Calculated properties

TaRhBa₂O₆ (space group Fm3̄m)
functional: r2SCAN
volume: 13.3 Å³/atom

Bi3Te4 (space group R-3m)
functional: r2SCAN+rVV10
states at Fermi level with spin-orbit coupling: 0.46 per eV per atom

InClF2 (space group P42/mnm)
functional: r2SCAN
electron density of states mass: 0.45 m_e
effective density of conduction states at 300 K: 7.5e+18 per cm³
distance to the next conduction band: 1.16 eV
hole mass: 2.4 m_e
hole density of states mass: 6.9 m_e
effective density of valence states at 300 K: 4.6e+20 per cm³

Zn₄AuAg₃ (space group I4/mmm)
functional: r2SCAN
interband ε2 (0.5 eV): 40
interband ε2 (0.75 eV): 10
interband ε2 (1 eV): 4.3
interband ε2 (1.25 eV): 2.3
interband ε2 (1.5 eV): 1.6
interband ε2 (2 eV): 8.0

Sr2Rh2As2N (space group C2/m)
functional: r2SCAN
electrons per atom (filled shells, Rh 4d): 8.2
band centre from the Fermi level (filled shells, Rh 4d): -3.37 eV
electrons per atom (filled shells, As 4s): 1.7
band centre from the Fermi level (filled shells, As 4s): -11.76 eV
electrons per atom (filled shells, As 4p): 3.9
band centre from the Fermi level (filled shells, As 4p): -3.74 eV

Fe₂NbB (space group Cmcm)
functional: r2SCAN
resistivity times mean free path along worst axis: 35.8 ×10⁻¹⁶ Ω m²

ZrAgBr₆ (space group C2/m)
functional: r2SCAN+rVV10
formation energy: -1.07 eV/atom

Sn₄Au₃Ba₂Sb (space group P4̄m2)
functional: r2SCAN
quadrupole coupling size (Sb): 255 MHz
highest NQR line (Sb): 76.6 MHz

Sn₃Ta₁₃ (space group Amm2)
functional: r2SCAN
nearest neighbours (Ta–Ta): 2.80 Å
nearest neighbours (Ta–Sn): 2.84 Å

Al₂Cu₉Ca₃ (space group Immm)
functional: r2SCAN
nearest neighbours (Cu–Cu): 2.43 Å
nearest neighbours (Cu–Al): 2.46 Å
nearest neighbours (Ca–Cu): 2.82 Å

MnLi₂S₃ (space group C2/m)
functional: r2SCAN
electron effective mass: 1.40 m_e

Sn₃Ru₂Ti₃ (space group P6̄2m)
functional: r2SCAN
colour CIELAB (L*): 80
colour CIELAB (a*): -2
colour CIELAB (b*): 2
colour CIELAB (C*): 3